First-principles data

| Crystal | System | Method | Result |
|---|---|---|---|
| fourth transition state in the aqueous cleavage of the Si-N bond of SiCl(OH)2-NHSiH3 (a cluster model of nitride with leftover Cl) by water | 3 further explicit waters, in pure water, associative path; at this point: Si-N breaks | ωB97M-V/SMD//B3LYP-D4 | Si-N WBO (bond to leaving group) 0.17; IAO net charge q(Si) of the central atom 1.76 e; IAO charge on the leaving N -0.98 e |
| the fifth intermediate in the aqueous cleavage of the Si-N bond of Si(NH2)3-N(SiH3)2 (a cluster model of silicon nitride) by HF with acetic acid | 3 further explicit waters, etchant at 1 mol/L, its parts already together, associative path; at this point: adduct | ωB97M-V/SMD//B3LYP-D4 | Si-N WBO (bond to leaving group) 0.43; IAO net charge q(Si) of the central atom 1.75 e; IAO charge on the leaving N -1.10 e |
| SiCN model cluster Si(NH2)3-NHCH3 at the first transition state of its silicon–nitrogen bond cleavage by HF in aqueous medium | 3 further explicit waters, etchant at 1 mol/L, associative path; at this point: Si-F forms | ωB97M-V/SMD//B3LYP-D4 | Si-N WBO (bond to leaving group) 0.49; IAO net charge q(Si) of the central atom 1.74 e; IAO charge on the leaving N -0.62 e; WBI(Si–F, forming) 0.17 |
| the second transition state in the aqueous cleavage of the Si-N bond of Si(NHSiH3)2F-NHSiH3 (a cluster model of silicon nitride) by water | 3 further explicit waters, in pure water, associative path; at this point: 3 H transfers | ωB97M-V/SMD//B3LYP-D4 | Si-N WBO (bond to leaving group) 0.66; IAO net charge q(Si) of the central atom 1.77 e; IAO charge on the leaving N -1.16 e |
| the second transition state in the aqueous cleavage of the Si-N bond of Si(NH2)2(OH)-NHSiH3 (a cluster model of silicon nitride) by HF with acetic acid | 3 further explicit waters, etchant at 1 mol/L, its parts already together, associative path; at this point: H transfer | ωB97M-V/SMD//B3LYP-D4 | Si-N WBO (bond to leaving group) 0.79; IAO net charge q(Si) of the central atom 1.82 e; IAO charge on the leaving N -1.18 e |
| the third intermediate in the aqueous cleavage of the Si-N bond of Si(OSiH3)2(NH2)-NHSiH3 (a cluster model of silicon oxynitride) by HF with H3O⁺ | 3 further explicit waters, etchant at 1 mol/L, its parts already together, associative path; at this point: adduct | ωB97M-V/SMD//B3LYP-D4 | Si-N WBO (bond to leaving group) 0.47; IAO net charge q(Si) of the central atom 1.82 e; IAO charge on the leaving N -0.92 e; Wiberg bond order of the new Si–F bond 0.51 |
| the first intermediate in the aqueous cleavage of the Si-N bond of Si(NH2)(OH)2-NH2 (a cluster model of silicon nitride) by acid hydrolysis with H3O⁺ | 3 further explicit waters, etchant at 1 mol/L, associative path; at this point: adduct | ωB97M-V/SMD//B3LYP-D4 | Si-N WBO (bond to leaving group) 0.45; IAO net charge q(Si) of the central atom 1.83 e; IAO charge on the leaving N -0.77 e |
| second reaction intermediate for Si–N bond cleavage by HF in the silicon nitride cluster model Si(NH2)2F-NHSiH3 in aqueous solution | 3 further explicit waters, etchant at 1 mol/L, associative path; at this point: adduct | ωB97M-V/SMD//B3LYP-D4 | Si-N WBO (bond to leaving group) 0.66; IAO net charge q(Si) of the central atom 1.83 e; IAO charge on the leaving N -1.20 e; Wiberg bond order of the new Si–O bond 0.34 |
| Si(NHSiH3)(NH2)2-NHSiH3 cluster model of silicon nitride at the third transition state of Si–N cleavage by HF2⁻(aq) | 3 further explicit waters, etchant at 1 mol/L, associative path; at this point: H transfer | ωB97M-V/SMD//B3LYP-D4 | Si-N WBO (bond to leaving group) 0.75; IAO net charge q(Si) of the central atom 1.76 e; IAO charge on the leaving N -1.18 e |
| first intermediate in the aqueous cleavage of the Si-N bond of Si(OH)2-NH in the ring Si(OH)2NH(SiH2NH)3 (a cluster model of silicon nitride) by water | 3 further explicit waters, in pure water, associative path; at this point: adduct | ωB97M-V/SMD//B3LYP-D4 | Si-N WBO (bond to leaving group) 0.73; IAO net charge q(Si) of the central atom 1.79 e; IAO charge on the leaving N -1.18 e |
| first transition state in the aqueous cleavage of the Si-N bond of Si(NH2)2(OH)-NHSiH3 (a cluster model of silicon nitride) by F⁻ | 3 further explicit waters, etchant at 1 mol/L, associative path; at this point: Si-F forms | ωB97M-V/SMD//B3LYP-D4 | Si-N WBO (bond to leaving group) 0.76; IAO net charge q(Si) of the central atom 1.79 e; IAO charge on the leaving N -1.19 e; WBI(Si–F, forming) 0.12 |
| third intermediate in the aqueous cleavage of the Si-N bond of Si(NH2)3-NHSiH3 (a cluster model of silicon nitride) by HF with H3O⁺ | 3 further explicit waters, etchant at 1 mol/L, its parts already together, associative path; at this point: adduct | ωB97M-V/SMD//B3LYP-D4 | Si-N WBO (bond to leaving group) 0.68; IAO net charge q(Si) of the central atom 1.78 e; IAO charge on the leaving N -1.19 e |
| the second intermediate in the aqueous cleavage of the Si-N bond of SiF3-N(SiH3)2 (a cluster model of silicon nitride) by acid hydrolysis with H3O⁺ | 3 further explicit waters, etchant at 1 mol/L, associative path; at this point: adduct | ωB97M-V/SMD//B3LYP-D4 | Si-N WBO (bond to leaving group) 0.74; IAO net charge q(Si) of the central atom 1.96 e; IAO charge on the leaving N -1.34 e; Wiberg bond order of the new Si–O bond 0.64 |
| the sixth intermediate in the aqueous cleavage of the Si-N bond of Si(NH2)2F-NHSiH3 (a cluster model of silicon nitride) by acetic acid | 3 further explicit waters, etchant at 1 mol/L, associative path; at this point: adduct | ωB97M-V/SMD//B3LYP-D4 | Si-N WBO (bond to leaving group) 0.43; IAO net charge q(Si) of the central atom 1.78 e; IAO charge on the leaving N -0.91 e |
| fourth transition state in the aqueous cleavage of the Si-N bond of Si(NH2)3-NHSiF3 (a cluster model of silicon nitride) by water (helped by H3PO4) | 3 further explicit waters, etchant at 1 mol/L, associative path; at this point: H transfer | ωB97M-V/SMD//B3LYP-D4 | Si-N WBO (bond to leaving group) 0.47; IAO net charge q(Si) of the central atom 1.74 e; IAO charge on the leaving N -1.06 e |
| seventh intermediate in the aqueous cleavage of the Si-N bond of Si(NH2)3-N(CH3)SiH3 (a cluster model of SiCN) by water (helped by H3PO4) | 3 further explicit waters, etchant at 1 mol/L, associative path; at this point: adduct | ωB97M-V/SMD//B3LYP-D4 | Si-N WBO (bond to leaving group) 0.74; IAO net charge q(Si) of the central atom 1.74 e; IAO charge on the leaving N -1.02 e; Wiberg bond order of the new Si–O bond 0.72 |
| fourth intermediate in the aqueous cleavage of the Si-N bond of Si(NH2)3-NHBH2 (a cluster model of SiBN) by HF with H3O⁺ | 3 further explicit waters, etchant at 1 mol/L, its parts already together, associative path; at this point: adduct | ωB97M-V/SMD//B3LYP-D4 | Si-N WBO (bond to leaving group) 0.61; IAO net charge q(Si) of the central atom 1.79 e; IAO charge on the leaving N -0.92 e |
| second transition state in the aqueous cleavage of the Si-N bond of SiF3-NHSiH3 (a cluster model of silicon nitride) by water (helped by NH4⁺) | 3 further explicit waters, etchant at 1 mol/L, associative path; at this point: H transfer | ωB97M-V/SMD//B3LYP-D4 | Si-N WBO (bond to leaving group) 0.74; IAO net charge q(Si) of the central atom 1.97 e; IAO charge on the leaving N -1.18 e |
| fourth intermediate in the aqueous cleavage of the Si-N bond of Si(NH2)2F-NHSiH3 (a cluster model of silicon nitride) by HF with acetic acid | 3 further explicit waters, etchant at 1 mol/L, its parts already together, associative path; at this point: adduct | ωB97M-V/SMD//B3LYP-D4 | Si-N WBO (bond to leaving group) 0.59; IAO net charge q(Si) of the central atom 1.84 e; IAO charge on the leaving N -1.14 e; Wiberg bond order of the new Si–O bond 0.58 |
| third transition state in the aqueous cleavage of the Si-N bond of Si(NH2)3-NHSiH3 (a cluster model of silicon nitride) by acetic acid | 3 further explicit waters, etchant at 1 mol/L, associative path; at this point: Si-O forms | ωB97M-V/SMD//B3LYP-D4 | Si-N WBO (bond to leaving group) 0.71; IAO net charge q(Si) of the central atom 1.73 e; IAO charge on the leaving N -1.18 e; WBI(Si–O, forming) 0.13 |
| the second transition state in the aqueous cleavage of the Si-N bond of Si(NHSiH3)2(OH)-NHSiH3 (a cluster model of silicon nitride) by F⁻ with NH4⁺ | 3 further explicit waters, etchant at 1 mol/L, its parts already together, associative path; at this point: Si-N breaks | ωB97M-V/SMD//B3LYP-D4 | Si-N WBO (bond to leaving group) 0.15; IAO net charge q(Si) of the central atom 1.84 e; IAO charge on the leaving N -0.99 e |
| second intermediate in the aqueous cleavage of the Si-N bond of Si(NH2)3-NHSi(CH3)3 (a cluster model of SiCN) by F⁻ | 3 further explicit waters, etchant at 1 mol/L, associative path; at this point: adduct | ωB97M-V/SMD//B3LYP-D4 | Si-N WBO (bond to leaving group) 0.41; IAO net charge q(Si) of the central atom 1.75 e; IAO charge on the leaving N -0.94 e; Wiberg bond order of the new Si–F bond 0.46 |
| second intermediate for Si-N bond breaking in silicon nitride wet etching (cluster model Si(NH2)2F-NH2, aqueous, H2O attack assisted by H3PO4) | 3 further explicit waters, etchant at 1 mol/L, associative path; at this point: adduct | ωB97M-V/SMD//B3LYP-D4 | Si-N WBO (bond to leaving group) 0.88; IAO net charge q(Si) of the central atom 1.83 e; IAO charge on the leaving N -1.03 e; Wiberg bond order of the new Si–O bond 0.40 |
| first-formed intermediate en route to Si-N bond rupture when H3PO4 attacks Si(NH2)2F-NHSiH3 (a cluster representing silicon nitride) in water | 2 further explicit waters, etchant at 1 mol/L, associative path; at this point: adduct | ωB97M-V/SMD//B3LYP-D4 | Si-N WBO (bond to leaving group) 0.79; IAO net charge q(Si) of the central atom 1.81 e; IAO charge on the leaving N -1.18 e; Wiberg bond order of the new Si–O bond 0.59 |